r²SCAN gives an excess carbon atom in a-Ti₄₇N₃₃O₂₀ (in one cell, at the highest saddle of the easiest endless path, with nearby atoms N 1.89, Ti 2.02, N 2.04, Ti 2.08, Ti 2.16, Ti 2.22, Ti 2.58 Å away) (remark: a learned potential made the glass) an imaginary vibrational frequency of C in the fixed host (lowest of three modes) of 390 cm⁻¹, a vibrational frequency of C in the fixed host (middle of three modes) of 548 cm⁻¹ and a vibrational frequency of C in the fixed host (highest of three modes) of 725 cm⁻¹.